Computed values

hexagonal La2O3 (space group P-3m1), Al on La's site, charge -1, spin 1/2, about Cs symmetry, nucleus: La with 7 O at 2.34 to 2.88 Å, 3.74 Å from the atom with the most spin / r2SCAN on HSE06 geometries (remark: hardly checked against measurements for such a metal; the cell is far too small for this state; the orbital term is left out, and may be large; the isotropic part lacks core polarization) / isotropic ¹³⁹La hyperfine coupling a: 32.2 MHz / axial ¹³⁹La hyperfine coupling b (A∥ = a + 2b): 5.13 MHz